Calculated properties

hexagonal ZrNiAuAl [P-6m2]
functional: r2SCAN+rVV10
mean density of states in a window of roughly ±0.2 eV centred on E_F: 0.449 states/eV per atom

tetragonal LaIr2P2 [I4/mmm], at 6 GPa
functional: r²SCAN
mean density of states in a window of roughly ±0.2 eV centred on E_F: 0.487 states/eV per atom

cubic FeIr7 [Fm-3m]
functional: HSE
remark: not the ground state
mean density of states in a window of roughly ±0.2 eV centred on E_F: 0.636 states/eV per atom
spin polarisation near the Fermi level: -1.94 %
Hill-averaged shear modulus G_H: 226.3 GPa
VRH Young's modulus: 561.0 GPa
elastic tensor component C11: 587.6 GPa
elastic tensor component C12: 245.2 GPa

RuNiCu [P4mm]
functional: r²SCAN
mean density of states in a window of roughly ±0.2 eV centred on E_F: 0.945 states/eV per atom
spin polarisation near the Fermi level: 1.17 %
highest spin moment of any atom: 1.283 μB

La2Ag2O5 [C2/m], -1.5% biaxial strain in the (100) plane
functional: GGA-PBEsol
mean density of states in a window of roughly ±0.2 eV centred on E_F: 0.286 states/eV per atom
direction-averaged in-plane stress σ_ip (positive for tension): -3.253 GPa

tetragonal CaNiBN [P4/nmm]
functional: GGA-PBEsol
mean density of states in a window of roughly ±0.2 eV centred on E_F: 0.154 states/eV per atom
Hill-averaged shear modulus G_H: 78.15 GPa
VRH Young's modulus: 197.6 GPa
elastic tensor component C11: 219.4 GPa
elastic tensor component C12: 104.8 GPa
elastic tensor component C13: 92.13 GPa

trigonal Ta3MoGe2C2 [P3m1]
functional: rev-vdW-DF2
mean density of states in a window of roughly ±0.2 eV centred on E_F: 0.379 states/eV per atom

rhombohedral In5N3As2 [R-3m]
functional: rMS-RPBEl
mean density of states in a window of roughly ±0.2 eV centred on E_F: 0.273 states/eV per atom